{"formula": "tetragonal Nb5BaK4O15", "sg": "P4/mmm, #123", "case": "(001) surface, slab: large", "xc": "r²SCAN", "r²SCAN adsorption energy of H [eV]": 0.29}
{"formula": "triclinic Rh18B11", "sg": "P1, #1", "xc": "r²SCAN", "shear elastic modulus [GPa]": 73, "Young's modulus [GPa]": 200}
{"formula": "Sc5O2", "sg": "C2/c", "xc": "LDA", "atomic volume [Å^3/atom]": 15.6}
{"formula": "tetragonal MnTl2Cl4", "sg": "I4/mmm, #139", "case": "(210) surface", "xc": "r2SCAN+rVV10", "surface energy per unit area [J m-2]": 0.31}
{"formula": "tetragonal BiIn2Sb", "sg": "I-42d, #122", "xc": "r2SCAN+rVV10", "elongation of the equilibrium morphology": 1.02, "flatness of the Wulff construction": 1, "average surface energy γ_avg of the Wulff particle [J m-2]": 0.499, "energy of formation for a particle 5 nanometres in size [eV per atom]": 0.025, "sphericity of the Wulff shape": 0.94}
{"formula": "orthorhombic InNi2Ho2", "sg": "Cmmm, #65", "xc": "r2SCAN+rVV10", "elongation of the equilibrium morphology": 1.06, "flatness of the Wulff construction": 1.01, "surface area fraction of the dominant form on the equilibrium crystal shape [%]": 37.9, "average surface energy γ_avg of the Wulff particle [J m-2]": 1.54, "energy of formation for a particle 5 nanometres in size [eV per atom]": -0.346, "sphericity of the Wulff shape": 0.95}
{"formula": "cubic ordered In1.5Ga0.5O3", "sg": "Ia-3, #206", "xc": "r²SCAN", "calculated smallest direct band-gap energy E_g,dir [eV]": 1.85}
{"formula": "tetragonal Al11ZnTi4", "sg": "P4/mmm, #123", "case": "(114) surface", "xc": "r²SCAN", "surface energy per unit area [J m-2]": 1.23}